Calculations on CH₃CHCH* → CH₃CCH* + H* over the clean Al-terminated D023-ZrAl₃(110) surface with harmonic transition-state theory on rev-vdW-DF2 (remark: this method missed its lab check on barriers) yield a decadic logarithm of the forward rate coefficient in s⁻¹ at 200 °C of 4.2, a decadic logarithm of the forward rate coefficient in s⁻¹ at 300 °C of 5.7, a decadic logarithm of the forward rate coefficient in s⁻¹ at 400 °C of 6.8 and a log₁₀(k_−1/s⁻¹), reverse step, per site with θ = 1 for each reacting adsorbate, T = 300 °C of 4.2. With harmonic transition-state theory on rev-vdW-DF2, we obtain for N₂H₄* → NH₂NH* + H* on Mo(110) precovered with 1.7 C₆H₆/nm² (1.75 nm² cell) (remark: this method missed its lab check on clean surfaces' barriers) a decadic logarithm of the forward rate coefficient in s⁻¹ at 200 °C of 9.0, a decadic logarithm of the forward rate coefficient in s⁻¹ at 300 °C of 9.6, a decadic logarithm of the forward rate coefficient in s⁻¹ at 400 °C of 10.1 and a log₁₀(k_−1/s⁻¹), reverse step, per site with θ = 1 for each reacting adsorbate, T = 300 °C of -2.5. Calculations on H₂O* → OH* + H* on Ru(0001) with 3.1 nm⁻² of preadsorbed N,N'-dimethylacetamidinate (1.59 nm² cell, Me-amd: N,N'-dimethylacetamidinate) with harmonic transition-state theory on r²SCAN+rVV10//rev-vdW-DF2 (remark: the same calculation in rev-vdW-DF2 missed its lab check on clean surfaces' barriers) yield a decadic logarithm of the forward rate coefficient in s⁻¹ at 200 °C of 9.6, a decadic logarithm of the forward rate coefficient in s⁻¹ at 300 °C of 10.2, a decadic logarithm of the forward rate coefficient in s⁻¹ at 400 °C of 10.6 and a log₁₀(k_−1/s⁻¹), reverse step, per site with θ = 1 for each reacting adsorbate, T = 300 °C of 3.1. Calculations on the reaction HCHO* → CH2* + O* on Rh(111) precovered with 1.3 hfac per nm² (1.57 nm² cell, hfac: hexafluoroacetylacetonate) with harmonic transition-state theory on rev-vdW-DF2 (remark: this method missed its lab check on clean surfaces' barriers) yield a decadic logarithm of the forward rate coefficient in s⁻¹ at 200 °C of 2.1, a decadic logarithm of the forward rate coefficient in s⁻¹ at 300 °C of 4.1, a decadic logarithm of the forward rate coefficient in s⁻¹ at 400 °C of 5.5 and a log₁₀(k_−1/s⁻¹), reverse step, per site with θ = 1 for each reacting adsorbate, T = 300 °C of 1.2. Calculations on the reaction Mo((CH3)3CN)2(N(CH3)2)2* → Mo((CH3)3CN)(N(CH3)2)2* + (CH3)3CN* on Si-terminated tetragonal MoSi2(112) precovered with 3.6 I per nm² (1.65 nm² cell) with harmonic transition-state theory on rev-vdW-DF2 (remark: this method missed its lab check on clean surfaces' barriers; the surface itself rearranges; may be too fast, as any rise to the separated fragments isn't counted) yield a decadic logarithm of the forward rate coefficient in s⁻¹ at 200 °C of -11.0, a decadic logarithm of the forward rate coefficient in s⁻¹ at 300 °C of -6.9, a decadic logarithm of the forward rate coefficient in s⁻¹ at 400 °C of -4.0 and a log10(reaction probability per collision from the gas) at 300 °C, site blocking by the layer ignored of -9.4. Calculations on the reaction HfCpNCl2* → HfCpCl2* + N* on Hf/N-terminated HfN(100) with harmonic transition-state theory on r²SCAN+rVV10//rev-vdW-DF2 (remark: the same calculation in rev-vdW-DF2 missed its lab check on barriers; the saddle has no imaginary mode on a rigid slab) yield a decadic logarithm of the forward rate coefficient in s⁻¹ at 200 °C of -9.7, a decadic logarithm of the forward rate coefficient in s⁻¹ at 300 °C of -5.8, a decadic logarithm of the forward rate coefficient in s⁻¹ at 400 °C of -3.1 and a log₁₀(k_−1/s⁻¹), reverse step, per site with θ = 1 for each reacting adsorbate, T = 300 °C of 10.0. With harmonic transition-state theory on optB88-vdW//rev-vdW-DF2, we obtain for the reaction Ti(NH3)CpCl* → Ti(HCl)(NH2)(Cp)* on N/Ti-terminated TiN(100) (remark: the same calculation in rev-vdW-DF2 missed its lab check on barriers; the path's real top is probably higher; probably too high; only an estimate, as no saddle converged) a decadic logarithm of the forward rate coefficient in s⁻¹ at 200 °C of -17.4, a decadic logarithm of the forward rate coefficient in s⁻¹ at 300 °C of -12.1 and a decadic logarithm of the forward rate coefficient in s⁻¹ at 400 °C of -8.5. Calculations on the reaction Si(CH3)2(OCH(CH2N(CH3)2)(CH3))* → Si(CH3)(OCH(CH2N(CH3)2)(CH3))* + CH3* on Ni(111) with harmonic transition-state theory on rev-vdW-DF2 (remark: this method missed its lab check on barriers) yield a decadic logarithm of the forward rate coefficient in s⁻¹ at 200 °C of 7.2, a decadic logarithm of the forward rate coefficient in s⁻¹ at 300 °C of 8.1, a decadic logarithm of the forward rate coefficient in s⁻¹ at 400 °C of 8.7 and a log₁₀(k_−1/s⁻¹), reverse step, per site with θ = 1 for each reacting adsorbate, T = 300 °C of 6.4. With harmonic transition-state theory on rev-vdW-DF2, we obtain for the reaction HCl* → Cl* + H* on Al/Cu-terminated η2-CuAl(001) (axes b < c < a) (remark: this method missed its lab check on barriers) a decadic logarithm of the forward rate coefficient in s⁻¹ at 200 °C of 12.4, a decadic logarithm of the forward rate coefficient in s⁻¹ at 300 °C of 12.3, a decadic logarithm of the forward rate coefficient in s⁻¹ at 400 °C of 12.3, a log₁₀(k_−1/s⁻¹), reverse step, per site with θ = 1 for each reacting adsorbate, T = 300 °C of -1.6 and a log10 of the probability of reaction per surface impingement from the gas at 300 °C of -0.1. With harmonic transition-state theory on rev-vdW-DF2, we obtain for the Al(CH₃)I₂* → Al(CH₃)I* + I* step on a θ-CuAl₂(101) slab with mixed Al/Cu termination (remark: this method missed its lab check on barriers; the saddle has no imaginary mode on a rigid slab; the saddle is mainly another motion than the bond's breaking) a decadic logarithm of the forward rate coefficient in s⁻¹ at 200 °C of 12.2, a decadic logarithm of the forward rate coefficient in s⁻¹ at 300 °C of 12.2, a decadic logarithm of the forward rate coefficient in s⁻¹ at 400 °C of 12.2, a log₁₀(k_−1/s⁻¹), reverse step, per site with θ = 1 for each reacting adsorbate, T = 300 °C of 10.5 and a log10 of the probability of reaction per surface impingement from the gas at 300 °C of 0.0. With harmonic transition-state theory on RPBE//rev-vdW-DF2, we obtain for the reaction Al(CH3)3* + WOF4* → Al(CH3)3F* + WOF3* on W(110) (remark: further bonds break past the saddle) a log10 of the forward rate constant in site⁻¹ s⁻¹ at 200 °C and unit coverages of 9.0, a log10 of the forward rate constant in site⁻¹ s⁻¹ at 300 °C and unit coverages of 9.7 and a log10 of the forward rate constant in site⁻¹ s⁻¹ at 400 °C and unit coverages of 10.1. With harmonic transition-state theory on RPBE//rev-vdW-DF2, we obtain for the reaction Ir(acac)(CO)2* → Ir(CH3C(O)CC(CH3)O)(CO)2* + H* on Ir(211) precovered with 4.4 Al per nm² (1.82 nm² cell, acac: acetylacetonate) (remark: an adsorbed state may be short-lived; only an estimate, as no saddle converged; may be too fast, as any rise to the separated fragments isn't counted) a decadic logarithm of the forward rate coefficient in s⁻¹ at 200 °C of 1.6, a decadic logarithm of the forward rate coefficient in s⁻¹ at 300 °C of 3.1 and a decadic logarithm of the forward rate coefficient in s⁻¹ at 400 °C of 4.1.